1. tetragonal V5IrSi2 (P-4m2): DFT-PBEsol lowest optical phonon at the zone centre (negative if imaginary) 160.8 cm⁻¹